| Formula | Symmetry | Case | Functional | Surface energy σ [J m⁻²] |
|---|---|---|---|---|
| Ti3Pd5 (110) surface | #123 | Ti3Pd5-terminated, with Ti3Pd5 beneath | DFT (r2SCAN) | 1.66 |
| rubidium hypophosphite (001) surface | #62 | terminated by 2 H, with Rb beneath | DFT (r2SCAN) | 0.14 |
| YPd5Ga2 (001) surface | #139 | Ga-terminated, with 2 Pd beneath | DFT (r2SCAN) | 1.52 |
| α-MgH2 | P42/mnm | (100) surface, ending in H over Mg | DFT (r2SCAN) | 0.65 |
| Co2Ir3 | R-3m | (01-12) surface, ending in half a plane of Ir over Co, Ir and Ir | DFT (r2SCAN) | 2.57 |
| Co2Al2Si (10-10) surface | #164 | terminated by a half layer of Si, with CoAl beneath | DFT (r2SCAN) | 2.17 |
| hexagonal antiperovskite Ba3BiN (10-11) surface | - | terminated by a half layer of N, with 2 Ba beneath | r2SCAN+rVV10 | 0.75 |
| Bi3O2S3 (118) surface | #139 | S-terminated, with Bi, Bi and O2S2 beneath | r2SCAN+rVV10 | 0.57 |
| Sb3AsSe6 | P21/m | (10-1) surface, ending in Se over Sb | r2SCAN+rVV10 | 0.26 |
| MnNb3S6 (0001) surface | #182 | terminated by a half layer of Mn, with 3 S beneath | DFT (r2SCAN) | 0.61 |
| Ca2YIrO6 | P21/c | (010) surface, ending in O over O | DFT (r2SCAN) | 1.46 |
| BaLaAlO4 | P212121 | (010) surface, ending in half a plane of La2O2 over BaO, pattern: 1 of 2 that end so | DFT (r2SCAN) | 1.09 |
| Y2ScN3 (10-11) surface | #164 | terminated by a half layer of Sc, with N beneath | DFT (r2SCAN) | 1.72 |
| Ca3Ti2O7 (100) surface | #139 | Ca3Ti2O7-terminated, with Ca3Ti2O7 beneath | DFT (r2SCAN) | 1.07 |
| CrB-type strontium monogermanide (010) surface | - | Sr-terminated, with Ge beneath | DFT (r2SCAN) | 0.43 |
| TiWCu (100) surface | #129 | TiWCu-terminated, with TiWCu beneath | DFT (r2SCAN) | 2.95 |
| barium magnesium fluoride (110) surface | #63 | F-terminated, with Ba beneath | DFT (r2SCAN) | 0.66 |
| Ti3P (001) surface | #86 | Ti-terminated, with Ti and TiP beneath | DFT (r2SCAN) | 2.27 |
| WC-type MoN | P-6m2 | (0001) surface, ending in half a plane of N over Mo | DFT (r2SCAN) | 1.59 |
| L12 TiIr3 (110) surface | - | terminated by a half layer of Ir, with TiIr beneath | DFT (r2SCAN) | 3.01 |
| Nb2BN (110) surface | #63 | Nb-terminated, with N, Nb and B beneath | DFT (r2SCAN) | 3.33 |
| UPdSb (10-12) surface | #194 | PdSb-terminated, with 2 U beneath | DFT (r2SCAN) | 0.91 |
| NiMn2O6 | P-31m | (10-11) surface, ending in O over O and Mn | DFT (r2SCAN) | 0.89 |
| C5H6N3NaO7 (011) surface | #11 | terminated by a half layer of H, with O, a half layer of H and Na beneath | r2SCAN+rVV10 | 0.29 |